Computed values

Calculations on CrAs2Se6 (R3, #146) (constrained to the CrP2Se6 lattice) with rev-vdW-DF2 yield a magnetic moment of 0.2 μ_B/atom. Calculations on Co3Cu5 (P4/mmm, #123) with PBEsol yield a magnetic moment of 0.6 μ_B/atom. Calculations on CsUZrTe5 (Pmma, #51) (sheared by +0.75% between the [001] and [010] axes) with PBEsol+SOC (remark: doubtful) yield a magnetic moment of 0.2 μ_B/atom. Calculations on Pb2MnWO6 (C2/m, #12) (parallel spin alignment) with PBEsol yield a magnetic moment of 0.5 μ_B/atom. Calculations on a free-standing 2D crystal of VOCl with HSEsol yield a magnetic moment of 0.7 μ_B/atom. Calculations on CuMoFe2Pt4 (P4/mmm, #123) (biaxially strained by +1.5% in the (001) plane) with r2SCAN yield a magnetic moment of 0.9 μ_B/atom. Calculations on TiRhCoPb (F-43m, #216) with HSE06 (remark: not the ground state) yield a magnetic moment of 0.5 μ_B/atom. Calculations on MnAg2Sn (Fm-3m, #225) (constrained to the MnPd2Sn lattice) with optB86b-vdW+SOC yield a magnetic moment of 1.0 μ_B/atom. With r2SCAN, we obtain for Co2Cu5Ni5 (C2/m, #12) (constrained to the Co2Pt5Ni5 lattice) a magnetic moment of 0.6 μ_B/atom. With LDA, we obtain for WFeIr6 (P4/mmm, #123) a magnetic moment of 0.0 μ_B/atom. Calculations on Mn3AsCl2Br (Pm, #6) (biaxially strained by -1% in the (010) plane) with r2SCAN yield a magnetic moment of 2.1 μ_B/atom. Calculations on Co5WSi4 (P4/mmm, #123) with PBEsol+SOC yield a magnetic moment of 0.3 μ_B/atom. Calculations on FeCu12In3 (P4/mmm, #123) (+3% [100] uniaxial strain) with PBEsol yield a magnetic moment of 0.2 μ_B/atom. With PBEsol+SOC, we obtain for zinc blende MnTe (biaxially strained by -1.5% in the (111) plane) a magnetic moment of 2.4 μ_B/atom. With PBEsol, we obtain for CoPtPdCu (P4mm, #99) (parallel spin alignment) a magnetic moment of 0.6 μ_B/atom. Calculations on MoVPt2S8 (P2, #3) (constrained to the MoVPt2Se8 lattice) with rev-vdW-DF2 yield a magnetic moment of 0.1 μ_B/atom.